Simulation summary

SnSSe (space group #216), chlorine at the sulfur position, site fraction 1/16 by PET-OMat-S (machine-learned potential) -> ΔE_sub -1.00 eV
Ti2C (space group I41/amd), Fe substituting for Ti, 1 in 16 by r2SCAN (remark: doubtful: it includes the strain energy of another functional's geometry) -> ΔE_sub 2.17 eV
Zr4NiSn (space group P4/mcc), Pb substituting for Sn, 1 in 4 by r2SCAN+SOC -> ΔE_sub 0.72 eV
ScBiRu2O6 (space group #146), hafnium at the scandium position, site fraction 1/4 by r2SCAN (remark: doubtful) -> ΔE_sub 0.10 eV
HfSn3O8 (space group #8), indium at the tin position (site 1 of 3), site fraction 1/9 by PBEsol -> ΔE_sub 2.40 eV
Al4PAsSb2 (space group #38), selenium at the phosphorus position, site fraction 1/4 by mBEEF (remark: doubtful: it includes the strain energy of another functional's geometry) -> ΔE_sub 0.74 eV
MgCd4Zn2Te7 (space group Imm2), Al substituting for Zn (site 1 of 2), 1 in 4 by r2SCAN+rVV10 (remark: doubtful: it includes the strain energy of another functional's geometry) -> ΔE_sub 1.21 eV
CaLaFeSnO6 (space group #7), chlorine at the oxygen position (site 6 of 6), site fraction 1/24 by PBEsol (remark: not the ground state) -> ΔE_sub 2.46 eV
NbAgGa2 (space group #123), aluminum at the gallium position, site fraction 1/16 by SevenNet-l3i5 (machine-learned potential) -> ΔE_sub -0.18 eV
AuCu4In (space group #216), cadmium at the indium position, site fraction 1/4 by AM05 (remark: doubtful: it includes the strain energy of another functional's geometry) -> ΔE_sub 0.16 eV
InAl4BAs6 (space group #156), sulfur at the arsenic position (site 4 of 6), site fraction 1/24 by LDA (remark: doubtful: it includes the strain energy of another functional's geometry) -> ΔE_sub -0.13 eV
Sr2Pt3GaSi4 (space group #21), germanium at the silicon position (site 1 of 3), site fraction 1/12 by r2SCAN-L (remark: doubtful: it includes the strain energy of another functional's geometry) -> ΔE_sub 0.27 eV
chalcopyrite ZnGeAs2 (space group I-42d), Nb substituting for Ge, 1 in 10 by MACE-MPA-0 (machine-learned potential) -> ΔE_sub 0.41 eV
In2SnTeO8 (space group #65), bismuth at the tin position, site fraction 1/4 by MS0 (remark: doubtful: it includes the strain energy of another functional's geometry) -> ΔE_sub 2.81 eV
Al4As3Sb (space group #8), indium at the aluminum position (site 3 of 6), site fraction 1/24 by PBEsol -> ΔE_sub 0.32 eV
Nb4GeC2Sb (space group P-6m2), Al substituting for Ge, 1 in 4 by mBEEF (remark: doubtful: it includes the strain energy of another functional's geometry) -> ΔE_sub 0.33 eV